Within PBEsol ΔSCF on r2SCAN+rVV10 geometries, a Mo atom (bonded to 2 O and 2 Cl, and to O of the surface) of intact adsorbed MoO2Cl2 on hydroxylated monoclinic HfO2(001), with 7.6 bridging OH per nm² (coverage 0.95 per nm²) (remark: not checked against measurements; less sure, as electrons probably drifted into a level that the hole pulls down; less sure for a transition metal in a compound) is found to have a Mo 3d5/2 binding energy shift with respect to Mo bound to 2 O and 2 Cl atoms in gaseous MoO₂Cl₂ of -1.77 eV. Within RPBE ΔSCF on r2SCAN+rVV10 geometries, a Mo atom (in C5MoO5; bonded to 5 C, and to 4 Cu of the surface) of reacted Mo(CO)6 (split into C5MoO5 (on Cu) and CO (on Cu)) on bare Cu(100) (coverage 0.99 per nm²) (remark: not checked against measurements; other products may be lower; less sure for a transition metal in a compound) is found to have a Mo 3d5/2 core-level shift vs. Mo bonded to 6 C in gaseous molybdenum hexacarbonyl (adsorbate-free surface work function added) of -2.34 eV.